{"formula": "W(Mg) Σ3 (111)/[1-10] symmetric tilt grain boundary, bcc W host with Mg at the boundary", "case": "one solute atom per 0.70 nm²", "xc": "RPBE", "remark": "only its sign in r2SCAN was checked against measurements", "change in Griffith work of interfacial separation per solute atom (Rice-Wang, negative if embrittling), solute at the energetically preferred site on either fracture surface [eV]": -1.44}
{"formula": "Al2O3 (amorphous, 7.2 surface OH per nm²)", "case": "C atom (in C12H33HfN4; bonded to 3 H and C; 3.8 Å above the adsorbate-free surface's top heavy atom; one of 3 alike) of reacted Hf(NEtMe)4 (turned into C12H33HfN4 (with H from the slab, on O)), coverage 0.45 per nm²", "xc": "PBEsol ΔSCF on r²SCAN+rVV10 geometries", "remark": "not checked against measurements; one small patch, and a learned potential made the glass; the surface is metastable, as it has a lower form; other products may be lower", "BE(C 1s) − BE(C 1s of C bonded to 3 H and one C in Hf(NEtMe)4 gas) [eV]": -0.02}
{"formula": "hydroxylated monoclinic HfO2(-111), with 2.3 terminal OH and 2.3 bridging OH per nm²", "case": "band of the torsion of OH bonded to Hf (mixed with the motion of the slab's own bonds; one mode per cell) at the reacting site before the step O-H* + RuCp2 → O-Ru(C5H5)* + CpH, 1.3 nm² cell", "xc": "PBEsol", "remark": "such values missed their lab check in r2SCAN+rVV10; less sure, as it couples to atoms that were held", "harmonic frequency ω [cm-1]": 545}
{"formula": "the gas-phase oxidative addition Ru(Me-amd)2(CO) + N2H4 → Ru(Me-amd)2(NH2)2(CO)", "case": "Me-amd: N,N'-dimethylacetamidinate", "xc": "ωB97X-D3(BJ)", "remark": "a species has a lower, rearranged form", "Hirshfeld partial charge on Ru in the reaction product [e]": 0.58}